DFT results

compound & theory & remark & decadic logarithm of the forward rate coefficient in s⁻¹ at 200 °C & decadic logarithm of the forward rate coefficient in s⁻¹ at 300 °C & decadic logarithm of the forward rate coefficient in s⁻¹ at 400 °C & base-10 logarithm of the per-site reverse rate constant in s⁻¹ at 300 °C and unit coverages & log10 of the reaction probability per incident gas molecule at 300 °C \\
\hline
dissociation of adsorbed AlF3 into adsorbed AlF2 and F on Mo(111) & harmonic transition-state theory on rev-vdW-DF2 & this method missed its lab check on barriers & 3.9 & 5.5 & 6.7 & 9.8 & 0.0 \\